Computed values

Crystal, Space group, Method, Heat of formation [eV atom⁻¹]
Cs2LaGaS4, "C2, #5", HSE06, -1.46
BaLa2Rh3Si3, "Pmmn, #59", r2SCAN+rVV10, -0.91